Simulation summary

Interstitial Mo in Mg3CdTe4 [P-43m] (an ordered alloy) was studied in DD-RSH-CAM, where its distance from the Mo atom to its nearest neighbour, Te (charge +3) equals 2.95 Å, its distance from the Mo atom to its nearest neighbour, Te (charge +2) equals 2.96 Å, its distance from the Mo atom to its nearest neighbour, Te (charge +1) equals 2.86 Å and its distance from the Mo atom to its nearest neighbour, Cd (charge 0) equals 2.73 Å.